monoclinic PtMg$_3$Sr in P2$_1$/m
functional: r2SCAN meta-GGA
46 component of the elastic stiffness tensor in Voigt notation: 7.4 GPa

tetragonal TlCs$_2$IBr$_2$ in I4/mmm
functional: r²SCAN shifted to the HSE06 gap+SOC
refractive index in the long-wavelength limit: 1.89
high-frequency dielectric constant: 3.57
real part of the complex refractive index at 589 nm: 1.98
long-wavelength birefringence: 0.091
birefringence Δn at 589 nm: 0.148
Abbe number: 11

monoclinic Cr$_4$AgTl$_3$O$_{14}$ in C2/c
functional: r²SCAN shifted to the HSE06 gap
refractive index at 15° from [001] at a wavelength of 589 nm: 2.32
n (E ∥ b, λ = 589 nm): 2.41
RI at 589 nm (vibration direction 32° from a): 2.66

tetragonal PdNi$_2$Sc in P4/mmm
functional: r2SCAN meta-GGA
modulus of the nickel nuclear quadrupole coupling e²Qq/h: 5.05 MHz
max. NQR freq. (Ni): 2.91 MHz
EFG V$_{zz}$ (Pd): -7.99 ×10²¹ V/m²
asymmetry parameter of the electric field gradient at Pd: 0.00
modulus of the palladium nuclear quadrupole coupling e²Qq/h: 128 MHz
max. NQR freq. (Pd): 38.3 MHz

NaInP2S6 in Fdd2
functional: r²SCAN+rVV10 shifted to the HSE06 gap
n (E ∥ a, λ = 589 nm): 2.19
n (E ∥ b, λ = 589 nm): 2.25
RI at 589 nm (along c): 2.38

hexagonal Co$_{12}$Y$_2$Si$_7$ in P$\bar{6}$
functional: r2SCAN meta-GGA
V/N: 12.3 A^3/atom

tetragonal FeSr$_2$O$_3$I in P4/nmm
functional: r2SCAN meta-GGA
avg. spin mag. moment per Fe (own + induced): 4.73 Bohr magnetons

TaV2W3Mo6 in Cmmm
functional: r2SCAN meta-GGA
bandwidth of hyperbolic dispersion: 0.00 eV
average interband ε₂ between 800 and 2500 nm: 41

Y3AsTe2 in P-3m1
functional: r²SCAN+rVV10
remark: metallic, and in good metals electrons carry most of the heat
ratio of bulk to shear moduli (K/G): 1.78
compressional wave velocity: 4.55 km s⁻¹
v$_t$: 2.58 km s⁻¹
Debye sound velocity v$_D$: 2.87 km s⁻¹
θ$_D$: 283 K
theoretical minimum κ$_L$: 0.59 W m⁻¹ K⁻¹

monoclinic Sn$_5$Co$_4$ in P2$_1$/m
functional: r2SCAN meta-GGA
shortest Co–Sn distance: 2.48 Å

orthorhombic CoMoW in Fddd
functional: r2SCAN meta-GGA
⟨V$_{Bader}$⟩(W): 15.6 Å³
⟨V$_{Bader}$⟩(Mo): 14.4 Å³
⟨V$_{Bader}$⟩(Co): 11.7 Å³

orthorhombic Np$_2$LiRbS$_4$ in Cmcm
functional: r2SCAN meta-GGA
DOS effective mass m$_d$* of the conduction band: 1.4 m0
300 K effective density of conduction-band states N$_C$: 4.3e+19 per cm³
energy offset of the next same-spin conduction band: 0.40 eV
hole eff. mass: 3.4 m0
hole DOS mass m$_{dh}$: 4.5 m0
effective density of states at the valence band edge at 300 K: 2.4e+20 per cm³

monoclinic Ni$_8$SiB$_2$ in C2/m
functional: r2SCAN meta-GGA
incompressibility: 238 GPa

monoclinic SnPTe$_3$ in Pc
functional: HSE06 hybrid DFT
computed E$_g$: 1.11 eV

C15 Co$_2$Nb in Fd$\bar{3}$m
functional: r2SCAN meta-GGA
avg. spin mag. moment per Co (own + induced): 1.66 Bohr magnetons

monoclinic Ga$_2$ZnZr$_2$ in C2/m
functional: r2SCAN meta-GGA
occupation n_4d per Zr atom: 3.1
occupied Zr 4d band center relative to the Fermi level: -1.68 eV
occupation n_3d per Zn atom: 9.9
occupied Zn 3d band center relative to the Fermi level: -7.58 eV
occupation n_4s per Ga atom: 1.2
occupied Ga 4s band center relative to the Fermi level: -6.86 eV

orthorhombic Co$_5$Nb$_3$ in Cmmm
functional: r2SCAN meta-GGA
reflectance at 450 nm: 55 %
reflectance at 550 nm: 54 %
reflectance at 633 nm: 56 %
reflectance at 650 nm: 56 %

tetragonal InRh$_4$NbMg$_2$ in P4/mmm
functional: r2SCAN meta-GGA
orbital-resolved DOS at E$_F$ for Nb 4d (eV⁻¹ per Nb atom): 0.51
orbital-resolved DOS at E$_F$ for Rh 4d (eV⁻¹ per Rh atom): 0.25
orbital-resolved DOS at E$_F$ for In 5s (eV⁻¹ per In atom): 0.018
orbital-resolved DOS at E$_F$ for In 5p (eV⁻¹ per In atom): 0.18

hexagonal Sn$_3$Rh$_2$CoMg$_3$ in P$\bar{6}$2m
functional: r2SCAN meta-GGA
shortest Co–Sn distance: 2.63 Å
shortest Rh–Sn distance: 2.72 Å
shortest Mg–Rh distance: 2.83 Å

monoclinic Pd$_8$SiSb$_2$ in C2/m
functional: r2SCAN meta-GGA
average interband ε₂ between 800 and 2500 nm: 36

Cu2CdSnTe4 in I-42m
functional: r²SCAN+rVV10
DOS effective mass m$_d$* of the conduction band: 0.28 m0
300 K effective density of conduction-band states N$_C$: 3.8e+18 per cm³
CB1–CB2 separation: 1.49 eV
hole eff. mass: 0.54 m0
hole DOS mass m$_{dh}$: 1.3 m0
effective density of states at the valence band edge at 300 K: 3.6e+19 per cm³

polarite (BiPbPd$_2$)
functional: r2SCAN meta-GGA
EFG V$_{zz}$ (Bi): -15.3 ×10²¹ V/m²
asymmetry parameter of the electric field gradient at Bi: 0.61
modulus of the bismuth nuclear quadrupole coupling e²Qq/h: 157 MHz
max. NQR freq. (Bi): 25.3 MHz

hexagonal AgNa$_5$P$_2$ in P6$_3$/mmc
functional: r2SCAN meta-GGA
electron effective mass: 0.46 m0

MgPd6P in R-3
functional: r2SCAN meta-GGA
ρλ along the worst axis: 12.2 ×10⁻¹⁶ Ω m²